{"compound": "β-Si3N4(10-10) with surface densities of 4.5 nm⁻² for NH2 and 4.5 nm⁻² for NH", "system": "recoil ejection of NH2 from the surface, kick along the outward normal to the group NH2 as a whole, which has 1 N-Si bond to the surface and whose N lies 0.52 Å below the highest atom, 1.32 nm² cell at 0 K, one trajectory after a recoil of 5.418 eV", "method": "r2SCAN molecular dynamics", "outward z-displacement of NH2 at time 7.01 fs [Å]": 0.53, "outward z-displacement of NH2 at time 15.56 fs [Å]": 1.04, "outward z-displacement of NH2 at time 27.56 fs [Å]": 1.55, "outward z-displacement of NH2 at time 42.56 fs [Å]": 2.03, "outward z-displacement of NH2 at time 60.56 fs [Å]": 2.53}
{"compound": "rearranged form of α-cristobalite SiO2(101) with NH2", "system": "recoil ejection of NH2 from the surface, kick along the outward normal to the group NH2 as a whole, which has 1 N-Si bond to the surface and whose N lies 0.89 Å below the highest atom, 1.63 nm² cell at 0 K, one trajectory after a recoil of 6.516 eV", "method": "r2SCAN molecular dynamics", "outward z-displacement of NH2 at time 6.23 fs [Å]": 0.52, "outward z-displacement of NH2 at time 14.63 fs [Å]": 1.07, "outward z-displacement of NH2 at time 24.56 fs [Å]": 1.51, "outward z-displacement of NH2 at time 39.56 fs [Å]": 2.00, "outward z-displacement of NH2 at time 58.04 fs [Å]": 2.52}